orthorhombic magnesium cadmium mercury selenide MgCd$_{2}$Hg$_{2}$Se$_{5}$ (Imm2) by B3PW91 → calculated energy gap 1.22 eV
tetragonal Sc-Zn-In compound Sc$_{3}$Zn$_{2}$In (P4/mmm) by PET-OMat-S (machine-learned potential) (remark: without LO-TO splitting) → highest-frequency Γ mode without LO–TO splitting 206 cm-1